Computed values

Calculations on gaseous Zr(OMe)4(NCMe)⁻ (doublet, rearranged, anion of: (acetonitrile)tetramethoxozirconium) with ωB97X-D3(BJ) yield a Zr partial atomic charge (Hirshfeld) of 0.72 e and a Hirshfeld spin on Zr of 0.13.